Calculated properties

We ran SOGGA11 on rhombohedral barium chromium fluoride (BaCrF6) (R-3m) (pressurized to 8 GPa) and found that its calculated energy gap is 0.00 eV.
We ran HSE06 on tetragonal NbTi3CN3 (P4/mmm) and found that its calculated energy gap is 0.00 eV.